- TiPdNi2Ge2 (P4mm, #99): HSE12 density of states within about 0.4 eV of the Fermi level 0.293 states/eV per atom, spin polarisation near the Fermi level -0.18 %, largest spin moment on one atom 0.833 μB
- SnPb (I-4m2, #119): PBEsol density of states within about 0.4 eV of the Fermi level 0.541 states/eV per atom, energy of mixing from Sn and Pb in the I41/amd structure 24.38 meV/atom
- Ag2In3Sn3 (C222, #21): PBEsol density of states within about 0.4 eV of the Fermi level 0.386 states/eV per atom
- CeNiSi4 (Cmcm): HSE06 (remark: doubtful: the average over energy may be far from the value at the Fermi level itself, and can even change the other way) density of states within about 0.4 eV of the Fermi level 0.360 states/eV per atom
- Ca3InO (Pm-3m): PBEsol density of states within about 0.4 eV of the Fermi level 0.550 states/eV per atom
- MgRu2B2 (P4/mbm, #127), cobalt incorporated on the ruthenium sublattice, 1 in 12: PBEsol density of states within about 0.4 eV of the Fermi level 0.387 states/eV per atom
- TaNbRu4Rh2 (P4/mmm, #123), tungsten incorporated on the niobium sublattice, 1 in 4: HSEsol density of states within about 0.4 eV of the Fermi level 0.691 states/eV per atom
- Mn6CN2 (P-31m, #162), neutral hydrogen interstitial, 27-atom cell: LDA density of states within about 0.4 eV of the Fermi level 0.973 states/eV per atom, spin polarisation near the Fermi level 13.42 %, net spin moment of the cell 32.36 μB, largest spin moment on one atom 1.842 μB
- PdPtGe (P4/nmm, #129): HSE06 density of states within about 0.4 eV of the Fermi level 0.143 states/eV per atom
- MgY2Rh (P4/mmm, #123), neutral vacant rhodium site, 32-atom cell: PBEsol density of states within about 0.4 eV of the Fermi level 0.799 states/eV per atom
- Sc2Mn3ZnCd3 (Cm, #8): r2SCAN density of states within about 0.4 eV of the Fermi level 0.641 states/eV per atom
- Ag2InNiF8 (P2/m), neutral In-on-Ag antisite, 24-atom cell: rVV10 density of states within about 0.4 eV of the Fermi level 0.138 states/eV per atom, spin polarisation near the Fermi level -25.40 %, net spin moment of the cell 4 μB, largest spin moment on one atom 1.682 μB
- Hf5TiC2N4 (C2/m, #12), zirconium incorporated on the hafnium sublattice (site 2 of 3), 20% Zr: LDA density of states within about 0.4 eV of the Fermi level 0.289 states/eV per atom
- VSnS2Se2 (Pm, #6), phosphorus incorporated on the selenium sublattice (site 1 of 4), 25% P: rVV10 density of states within about 0.4 eV of the Fermi level 0.532 states/eV per atom, spin polarisation near the Fermi level 19.59 %, net spin moment of the cell 0.689 μB, largest spin moment on one atom 0.731 μB
- CaZn2GaAl (I-4m2, #119), magnesium incorporated on the zinc sublattice, 1 in 10: HISS density of states within about 0.4 eV of the Fermi level 0.287 states/eV per atom
- RbYbO2 (R-3m), F substituting for O, 1 in 14: MVS density of states within about 0.4 eV of the Fermi level 0.137 states/eV per atom
- Ag2Cu2Al (P3m1, #156): r2SCAN+SOC density of states within about 0.4 eV of the Fermi level 0.261 states/eV per atom
- Ca2Ir3O8 (R-3m, #166), neutral vacant iridium site, 26-atom cell: optB88-vdW density of states within about 0.4 eV of the Fermi level 0.665 states/eV per atom
- La7Bi2SbN2 (I4/mmm), As substituting for Bi, 1 in 4: r2SCAN density of states within about 0.4 eV of the Fermi level 0.732 states/eV per atom
- Ti2SiN (R-3m): r2SCAN+rVV10 density of states within about 0.4 eV of the Fermi level 0.690 states/eV per atom
- Y2TiPt3Al4 (P-4m2, #115): optB88-vdW density of states within about 0.4 eV of the Fermi level 0.691 states/eV per atom
- Cs2NbClI5 (I4mm, #107): HISS density of states within about 0.4 eV of the Fermi level 0.286 states/eV per atom
- YAsO (Cm, #8), fluorine incorporated on the oxygen sublattice, 1 in 10: r2SCAN (remark: doubtful) density of states within about 0.4 eV of the Fermi level 0.132 states/eV per atom
- Ti3Pd5 (P4/mmm, #123), yttrium incorporated on the palladium sublattice (next to 5 Pd and 5 Ti), 1 in 20: SOGGA density of states within about 0.4 eV of the Fermi level 0.839 states/eV per atom
- MnFeIr6 (P4/mmm, #123): r2SCAN density of states within about 0.4 eV of the Fermi level 0.907 states/eV per atom, spin polarisation near the Fermi level 45.89 %, largest spin moment on one atom 3.142 μB
- V-phase Sc2AlSi2, neutral vacant silicon site, 30-atom cell: HSE06 density of states within about 0.4 eV of the Fermi level 0.344 states/eV per atom
- CaNi3Cu2 (P6/mmm): LDA density of states within about 0.4 eV of the Fermi level 0.984 states/eV per atom
- Au3Ag2In (Pmmn, #59): HISS density of states within about 0.4 eV of the Fermi level 0.224 states/eV per atom
- C11b Ti2Pd: r2SCAN+SOC density of states within about 0.4 eV of the Fermi level 0.692 states/eV per atom
- iron platinum (Pmma, #51), neutral vacant platinum site, 32-atom cell: TASK density of states within about 0.4 eV of the Fermi level 0.725 states/eV per atom, net spin moment of the cell 0.016 μB, largest spin moment on one atom 3.410 μB
- Ca2RuNiGe2 (P-4m2, #115), cobalt incorporated on the ruthenium sublattice, 1 in 4: r2SCAN density of states within about 0.4 eV of the Fermi level 0.564 states/eV per atom, spin polarisation near the Fermi level 5.24 %, net spin moment of the cell 1.99 μB, largest spin moment on one atom 1.503 μB
- Zr6NbC7 (R-3m, #166), hafnium incorporated on the zirconium sublattice (site 1 of 3), 1 in 18: rev-vdW-DF2 density of states within about 0.4 eV of the Fermi level 0.216 states/eV per atom